First-principles data

At the derived from VASP (r2SCAN) and from harmonic phonons (PBEsol) level, B4TaTi (Immm) shows a harmonic heat capacity per volume at 298 K by PBEsol of 2.87 MJ/(m³·K).
According to derived from our DFT code (r2SCAN) and from harmonic phonons (PBEsol), B4ScU (P6/mmm) has a harmonic heat capacity per volume at 298 K by PBEsol of 2.53 MJ/(m³·K).